First-principles data

We ran PBEsol on a neutral vacant Y site in YHfNi intermetallic (space group P4/nmm, #129) (24-atom supercell, referenced to the pure elements) and found that its formation energy E<sub>f</sub> is 3.06 eV.